DFT results

Zr2SiSb3 [P-4m2] | r2SCAN | modulus of rigidity 62.0 GPa | Young's modulus (Y) 154 GPa | Poisson's ratio σ 0.24 | volumetric mass density 7.18 g cm⁻³ | hydrostatic bulk modulus 101 GPa | Ranganathan–Ostoja-Starzewski anisotropy index 0.42
orthorhombic ZrGaAl6 [Cmmm] | r2SCAN | 4d-projected electron count per Zr site in the occupied bands 3.6 | occupied Zr 4d band center relative to the Fermi level -2.23 eV | 4s-projected electron count per Ga site in the occupied bands 1.1 | occupied Ga 4s band center relative to the Fermi level -6.30 eV | 4p-projected electron count per Ga site in the occupied bands 2.1 | occupied Ga 4p band center relative to the Fermi level -4.02 eV
SrPd4Si4 [I4/m] | r2SCAN (remark: metallic, and in good metals electrons carry most of the heat) | Pugh ratio (K/G) 2.88 | speed of longitudinal sound waves 5.16 km/s | v_t 2.52 km/s | average sound velocity 2.83 km/s | Θ_D 322 K | κ_min 0.83 W/(m·K)
GdTa4O12 [Pm] | r2SCAN | electron effective mass along a direction 8° from the reciprocal axis c* 3.0 m_e | electron effective mass at 8° from the a axis 8.5 m_e | electron effective mass m_e* along the b direction 11 m_e
orthorhombic Cu3Au8Zn2 [Cmmm] | r2SCAN | reflectance (λ = 450 nm) 55 % | reflectance (λ = 550 nm) 70 % | reflectance (λ = 633 nm) 80 % | reflectance (λ = 650 nm) 81 %
monoclinic Ca4RuIr2 [C2/m] | r2SCAN | formation enthalpy -0.32 eV/atom
tetragonal Cu9GaAl2 [P4/mmm] | r2SCAN | reflectance trough wavelength 530 nm | dip reflectance 48 %
ErAl3 [R-3m] | r2SCAN | C11 158 GPa | C12 35.4 GPa | C13 47.8 GPa | C33 181 GPa | C44 79.9 GPa | C14 -1.0 GPa
monoclinic YInS3 [P21/m] | r2SCAN+rVV10 | hole effective mass at 4° from [10−1] 0.89 m_e | hole effective mass at 24° from the normal to the bc plane 2.1 m_e | hole effective mass along b 2.7 m_e
hexagonal CaNi3Sn2 [P63/mmc] | r2SCAN | Im ε_inter at ħω = 3 eV 7.9 | Im ε_inter at ħω = 5 eV 8.0
tetragonal Sr2Pd3Al4Si [P-4m2] | r2SCAN | main component V_zz of the EFG tensor at Sr 2.78 ×10²¹ V/m² | EFG asymmetry (Sr) 0.87 | absolute value of the nuclear quadrupole coupling constant of strontium 20.5 MHz | highest Sr NQR frequency 3.19 MHz | main component V_zz of the EFG tensor at Si -4.19 ×10²¹ V/m² | EFG asymmetry (Si) 0.00
tetragonal MgNiRh2N [P4/mmm] | r2SCAN | formation enthalpy -0.21 eV/atom
tetragonal RhIrIn2 [P4/mmm] | r2SCAN | calculated energy gap including spin-orbit interaction 0.00 eV
orthorhombic TlH2SCl [Pmma] | r2SCAN shifted to the HSE06 gap with spin–orbit coupling | direct absorption edge (α = 1 μm⁻¹) 3.28 eV | calculated absorption edge offset above E_g 0.09 eV | direct absorption edge (α = 10 μm⁻¹) 4.16 eV | optical absorption coefficient for vertical transitions at a wavelength of 589 nm 0.00 per μm | limiting efficiency of a 0.5-micrometre-thick solar cell based on the direct absorption spectrum 2.3 %
tetragonal ScNi9Al2 [P4/mmm] | r2SCAN | real permittivity ε′ at 633 nm -9.4 | absorptive part ε_2 of the complex permittivity for 633 nm light 30
monoclinic Y4InGa [P21/m] | r2SCAN | local magnetic moment on In -0.07 Bohr magnetons | local magnetic moment on Ga -0.06 Bohr magnetons
orthorhombic Zr3Ti13 [Amm2] | r2SCAN | Im ε_inter at ħω = 3 eV 16 | Im ε_inter at ħω = 5 eV 6.0
triclinic Rh13Al2 [P-1] | r2SCAN | N(E_F) 1.00 per eV per atom
hexagonal PuMnGe [P63/mmc] | r2SCAN | absolute value of the nuclear quadrupole coupling constant of germanium 27.9 MHz | highest Ge NQR frequency 4.65 MHz
monoclinic Rb2HgF5 [C2/c] | r2SCAN shifted to the HSE06 gap | index of refraction along c at a wavelength of 589 nm 1.43 | refractive index (589 nm, nearly ⊥ bc plane) 1.74 | RI at 589 nm (vibration direction 4° from b) 1.84
Ta4CoC2 [Cmcm] | r2SCAN | modulus of rigidity 137 GPa | Young's modulus (Y) 352 GPa | Poisson's ratio σ 0.28 | volumetric mass density 14.5 g cm⁻³ | hydrostatic bulk modulus 268 GPa | Ranganathan–Ostoja-Starzewski anisotropy index 0.30
NiAl2O4 [Imma] | r2SCAN+U | mean Ni Bader volume 8.0 Å³ | mean Al Bader volume 3.5 Å³ | mean O Bader volume 12.5 Å³
La2Co3CuAs4 [P-4m2] | r2SCAN | absolute value of the nuclear quadrupole coupling constant of copper 2.50 MHz | highest Cu NQR frequency 1.25 MHz
orthorhombic La3ScS6 [Pnnm] | r2SCAN | shortest Sc–S bond length 2.48 Å | shortest La–S bond length 2.84 Å